I4NbZn (space group C2/m, monoclinic)
functional: BEEF-vdW
density of states within about 0.2 eV of the Fermi energy: 0.766 states/eV per atom

Al2CoSn (space group Cmcm, orthorhombic)
functional: LDA
density of states within about 0.2 eV of the Fermi energy: 0.448 states/eV per atom

Ga2SeTe2 (space group R-3m, rhombohedral), in the Sb2SeTe2 lattice
functional: rVV10
density of states within about 0.2 eV of the Fermi energy: 0.612 states/eV per atom
elastic modulus C11: -51.26 GPa
elastic modulus C12: 102.7 GPa
elastic modulus C13: -1.82 GPa
elastic modulus C33: -10.30 GPa
elastic modulus C44: 0.95 GPa

WSn2S6 (space group C2/m), -1% uniaxial strain along [010]
functional: LDA
density of states within about 0.2 eV of the Fermi energy: 0.543 states/eV per atom

Ag2Br6Mo (space group R-3, rhombohedral), uniaxially strained by +1% along [11-20], zero transverse strain
functional: r2SCAN+rVV10
density of states within about 0.2 eV of the Fermi energy: 0.555 states/eV per atom
spin polarisation in the vicinity of the Fermi level: 96.44 %
maximum spin magnetic moment on a single atom: 2.073 Bohr magnetons
strain energy: 0.291 meV/atom
uniaxial stress (+ tensile, − compressive): 0.440 GPa

Co2Ni4PdPt (space group Pmmm, orthorhombic)
functional: r²SCAN
remark: doubtful: the cells may be in different spin or electronic states, so their differences needn't come from the stated change
density of states within about 0.2 eV of the Fermi energy: 0.926 states/eV per atom
spin polarisation in the vicinity of the Fermi level: -71.85 %
maximum spin magnetic moment on a single atom: 2.005 Bohr magnetons

Ta (space group Im-3m, cubic), under +2.25% shear between [001] and [110]
functional: LDA
density of states within about 0.2 eV of the Fermi energy: 1.315 states/eV per atom
average Fermi velocity: 6.191 10⁵ m/s
strain energy: 2.369 meV/atom
shear stress: 1.863 GPa

Sc6PtTe2 (space group P-62m)
functional: HISS+SOC
density of states within about 0.2 eV of the Fermi energy: 0.718 states/eV per atom

CrNiSn (space group F-43m)
functional: PBEsol+SOC
remark: not the ground state
density of states within about 0.2 eV of the Fermi energy: 1.149 states/eV per atom
maximum spin magnetic moment on a single atom: 2.266 Bohr magnetons
maximum absolute local orbital moment: 0.026 Bohr magnetons

C2HfN2Ti3 (space group R-3m, rhombohedral)
functional: OFR2
density of states within about 0.2 eV of the Fermi energy: 0.327 states/eV per atom

AgCu2I4 (space group P-42m)
functional: PBEsol
density of states within about 0.2 eV of the Fermi energy: 0.725 states/eV per atom

CSbV2 (space group P63/mmc, hexagonal), +3% (0001) biaxial strain
functional: r2SCAN+D3(BJ)-ATM
density of states within about 0.2 eV of the Fermi energy: 0.902 states/eV per atom
strain energy: 23.08 meV/atom
mean biaxial stress (tension positive): 9.020 GPa